With G0W0 from r2SCAN + r2SCAN relaxation energies, we obtain for interstitial Zn in BN [F-43m] (remark: a lower state may be missing; the guest may have taken a host atom's site; not converged with the cell's size; the host's gap may be too narrow; not checked against measurements) an ε(0/-1) − E_v of 4.78 eV and an ε(-1/-2) − E_v of 5.46 eV.
Calculations on Si interstitial impurity inside a free-standing trigonal-prismatic (2H) MoS2 monolayer with dielectric-dependent range-separated hybrid r2SCAN (remark: the same atoms are lower as another defect; such values missed their lab check) yield an ε(+1/0) − E_v of 0.63 eV, an E_c − ε(+1/0) of 2.13 eV, a CTL (+1/0) w.r.t. vacuum of -6.03 eV, an ε(0/-1) − E_v of 2.49 eV, an E_c − ε(0/-1) of 0.27 eV and a CTL (0/-1) w.r.t. vacuum of -4.17 eV.
Calculations on the point defect F(i) in alpha-germanium(II) telluride [R3m] with hybrid DFT (HSE06) (remark: a lower state may be missing; spin-orbit coupling matters here, and is left out; a charge may not be stable; this method missed its lab check) yield an ε(+1/-1) − E_v of 0.05 eV and an E_c − ε(+1/-1) of 0.67 eV.
With r2SCAN with HSE06 band edges + a polaron self-interaction correction, we obtain for Y on Sn's site in rutile SnO2 [P42/mnm] (remark: less sure for a partly filled d or f shell; the host's gap may be too narrow; this method missed its lab check) an ε(0/-1) − E_v of 0.87 eV and an E_c − ε(0/-1) of 1.98 eV.